Calculated properties

## tetragonal CoMgGe (space group P4/nmm, #129), under biaxial strain of +1.5% in the (001) plane, other dimensions fixed
r²SCAN results
lowest Γ-point phonon frequency excluding acoustic modes (imaginary reported as negative): 144.0 cm⁻¹